First-principles data

Crystal, Symmetry, System, Functional, Remark, Total magnetic moment per atom [μB per atom], observed
Cs₂I₆LiV, No. 164, [0001] axis strained uniaxially by +2%, vdW-DF2, -, 0.20, -
MoNO₅, No. 15, at a pressure of 4 GPa, r2SCAN, -, 0.14, -
AlCo₃CuTa, No. 160, -, PBEsol, -, 0.24, -
CuF2, P42/mnm, -, HSE06, not the ground state, 0.00, -
RaMnTeO6, P312, at 4 GPa, HSE06, -, 0.33, -
Fe₃Rh₂, No. 123, -, HSE06, -, 2.43, Fe0.6Rh0.4 (alloy): saturation moment per atom = 2.26 μB (0 K)
Mn₂Ni₅Sb, No. 139, -, PBEsol+SOC, -, 0.00, -
Cr₅Fe₃, No. 65, -, mTASK, doubtful, 0.47, -
Au₂NpSn₂, No. 139, -, OFR2, not the ground state, 0.85, -
FeMnNbSc, No. 131, +3% (001) biaxial strain, AM05, -, 0.14, -
Cs2VBr4I2, I4/mmm, -, PBEsol+SOC, "doubtful: the cells may be in different spin or electronic states, so their differences needn't come from the stated change", 0.11, -
Ru3Co4Ni, Pm, -, PBEsol, -, 0.62, -
MnRhZn₆, No. 225, -, MS-B86bl, -, 0.37, -
CuNi₃Pt₄, No. 123, at a pressure of 10 GPa, HSE06, -, 0.57, -
CoPd₃, No. 65, -, LDA, -, 0.75, CoPd3 (phase not stated): saturation moment per atom = 0.84 μB
FeIr3, Pm-3m, "+2.25% uniaxial strain along [110], other dimensions held", OFR2, -, 0.00, -
GdGeRu₂Si, No. 107, -, PBEsol+SOC, -, 1.41, -
Ba₂F₆Fe, No. 139, FM spin arrangement, vdW-DF-cx, -, 0.44, -
manganese tetraboride, No. 71, +1.2% (100) biaxial strain, PBEsol, -, 0.11, -
CoF₄Rb₂, No. 139, FM spin arrangement, LDA, -, 0.43, -
Au₂FeO₈Ru, No. 82, -, N12, -, 0.10, -
PtSe₈Sn₂V, No. 156, -, LDA, -, 0.10, -
HfMoO₈TiZr, No. 16, [010] axis strained uniaxially by +1.6%, PBEsol, -, 0.17, -
CuKS₃U, No. 63, [001] axis strained uniaxially by +0.5%, HSE06, -, 0.33, -